## gaseous WOI
ωB97M(2)//PBE0-D3(BJ) results
energy of the broken-symmetry doublet relative to the quartet: 54.2 kJ/mol

## gaseous ZrBr
PBE0-D3(BJ) results
remark: spin-orbit coupling is treated only roughly; a ground state's spin is unsure
energy of the broken-symmetry doublet relative to the quartet: 23.1 kJ/mol